{"compound": "near-interface N_O plus H in an a-HfO₂/a-In₂O₃ stack", "system": "depth in a-In₂O₃ = 2.3 Å, relative to interface 1", "method": "HSE", "remark": "one site in one model; shallow levels aren't counted; the passivant doesn't stay bonded at the defect; includes a wider rearrangement of the stack; a more oxidized form may be more stable; its depth differs with its charge", "stable charge with the Fermi level at the VBM of amorphous In2O3 [e]": 6, "stable charge with the Fermi level at the CBM of amorphous In2O3 [e]": 0.00}